First-principles data

1. rhombohedral BrClILa (R3m): r²SCAN+D3(BJ) electron effective mass 8.50 m₀
2. monoclinic InNaTe2 (C2): DFT-r2SCAN electron effective mass 0.14 m₀
3. trigonal C3Si2Ti (P3m1): DFT-r2SCAN (remark: doubtful) electron effective mass 0.79 m₀
4. CuAl3Sb2Te2 (P-4m2): HISS (remark: doubtful) electron effective mass 0.36 m₀
5. hexagonal BaO18Pb5Sr2Ta4 (P-6): DFT-r2SCAN electron effective mass 1.16 m₀
6. Cs2KRbTe2 (P-4m2): DFT-r2SCAN electron effective mass 0.33 m₀
7. SrLaPS (R3m): DFT-r2SCAN electron effective mass 0.39 m₀
8. cubic O8Pb6Si (F-43m): DFT-PBEsol electron effective mass 0.44 m₀
9. trigonal Br6GaPbTl (P3): DFT-r2SCAN electron effective mass 0.93 m₀
10. RbLiMg3O4 (Cm): DFT (LDA) electron effective mass 0.36 m₀
11. tetragonal F4H2KTl (I422): r²SCAN+SOC electron effective mass 1.25 m₀
12. tetragonal CdO3Sr2 (I4/mmm): DFT (LDA) electron effective mass 0.31 m₀
13. orthorhombic PbSr3Te4 (Pmmm): r²SCAN+rVV10 electron effective mass 0.18 m₀
14. tetragonal CuKO2Rb4Se (P4/mmm): DFT-r2SCAN electron effective mass 0.59 m₀
15. tetragonal Ga2KRbTe4 (I422): DFT-r2SCAN electron effective mass 0.31 m₀
16. monoclinic Ag2CdS3SeSi (Cm): DFT-r2SCAN electron effective mass 0.19 m₀
17. tetragonal F6InNaTl2 (I4/m): DFT-HSE06 electron effective mass 0.54 m₀
18. Cs2HfCl4Br2 (C2/m): DFT-r2SCAN (remark: doubtful) electron effective mass 2.15 m₀
19. tetragonal CdMg4S5 (I-4m2): DFT-PBEsol electron effective mass 0.24 m₀
20. monoclinic Pb2Rb2STe2 (C2/m): DFT (LDA) electron effective mass 0.61 m₀
21. orthorhombic O4SiSn (P222_1): AM05 electron effective mass 0.69 m₀
22. BeOsSi (I4mm): DFT-PBEsol electron effective mass 0.52 m₀
23. CaCdV2O7 (C2): DFT (LDA) electron effective mass 1.86 m₀
24. monoclinic Ba2CaO4Sr (P2/m): DFT-PBEsol electron effective mass 0.52 m₀
25. HfN2O6F2 (P-3m1): r²SCAN+D3(BJ) electron effective mass 0.85 m₀
26. Sr3CaSO3 (Amm2): MS-PBEl (remark: doubtful) electron effective mass 0.50 m₀
27. Mg2LaNbO6 (I4/m): HLE16 (remark: doubtful) electron effective mass 4.90 m₀
28. H2InBr5 (P1): DFT (LDA) electron effective mass 0.72 m₀
29. AgCuGa2S2Te2 (C2): optB88-vdW+U electron effective mass 0.09 m₀
30. orthorhombic CdCsCuTe2 (Cmme): TPSS (remark: doubtful) electron effective mass 0.45 m₀
31. trigonal F6SnSr (P312): DFT-r2SCAN electron effective mass 0.69 m₀
32. tetragonal Ba2CuLiO4 (P4/mmm): r²SCAN+rVV10 (remark: doubtful) electron effective mass 1.33 m₀